1. Sc2Ni2SnTe (P-4m2): r²SCAN+rVV10 magnetic moment 0.0 μB/atom
2. monoclinic BeB6C (C2/m): r2SCAN magnetic moment 0.0 μB/atom
3. orthorhombic Sc3GeS2 (Immm): r2SCAN magnetic moment 0.0 μB/atom
4. triclinic Hg3S2O6 (P-1): rev-vdW-DF2 magnetic moment 0.0 μB/atom
5. tetragonal Sc2AsSe (I41/amd): r2SCAN magnetic moment 0.0 μB/atom
6. orthorhombic Hf2BN (Cmcm): r2SCAN magnetic moment 0.0 μB/atom
7. 2H-TaTe2 (P63/mmc): r²SCAN+rVV10 magnetic moment 0.0 μB/atom
8. tetragonal gadolinium oxybromide (P4/nmm): r²SCAN+rVV10 magnetic moment 0.0 μB/atom
9. orthorhombic lithium gallium oxide (P212121): r2SCAN magnetic moment 0.0 μB/atom
10. Zn6Ge5SiAs12 (I-4): r2SCAN magnetic moment 0.0 μB/atom
11. Pb4Se3S (Pm-3m): r²SCAN+rVV10 magnetic moment 0.0 μB/atom
12. orthorhombic Cs9In5As8 (Ccce): r²SCAN+rVV10 magnetic moment 0.0 μB/atom
13. hexagonal SrBe4TcO7 (P63mc): r²SCANh magnetic moment 0.0 μB/atom
14. cubic Zr3NbNi2 (Fd-3m): r2SCAN magnetic moment 0.0 μB/atom
15. Nb4Fe5Sb4 (P-43m): r2SCAN magnetic moment 0.2 μB/atom
16. Si26BC24N (Pm): r2SCAN magnetic moment 0.0 μB/atom
17. monoclinic Ca2Hf3Ti3O14 (C2/c): r2SCAN magnetic moment 0.0 μB/atom
18. rhombohedral BaNbO3 (R-3m): r²SCAN+rVV10 (remark: the magnetic order is undecided) magnetic moment 0.0 μB/atom
19. Hf3Te4 (P63/m): r²SCAN+rVV10 magnetic moment 0.0 μB/atom
20. trigonal PbBi3Te2 (P-3m1): r²SCAN+rVV10 magnetic moment 0.0 μB/atom
21. trigonal Pd2Cu5Be5 (P-3m1): r2SCAN magnetic moment 0.0 μB/atom
22. trigonal Ge2Si2BrCl (P-3m1): rev-vdW-DF2 magnetic moment 0.0 μB/atom
23. hexagonal Hf3Ru3As2P (P-62m): r2SCAN magnetic moment 0.0 μB/atom
24. rhombohedral Bi4S (R-3m): r2SCAN magnetic moment 0.0 μB/atom
25. trigonal Mg2Hf2Te4IBr3 (P3m1): r²SCAN+rVV10 magnetic moment 0.0 μB/atom
26. tetragonal Y5PdAu4Ga30 (P4/m): r2SCAN magnetic moment 0.0 μB/atom
27. Sr3Ca2LuAlSn5O18 (P21/m): HSE06 magnetic moment 0.0 μB/atom
28. tetragonal ZnSi7P2 (I-4m2): HSE06 magnetic moment 0.0 μB/atom
29. LaMoO3 (Pnma): r²SCAN+U magnetic moment 0.0 μB/atom
30. orthorhombic Bi2GeO5 (Cmc21): r2SCAN magnetic moment 0.0 μB/atom
31. triclinic C29H4 (P-1): r²SCAN+rVV10 magnetic moment 0.0 μB/atom
32. LuCoTe (F-43m): r2SCAN magnetic moment 0.0 μB/atom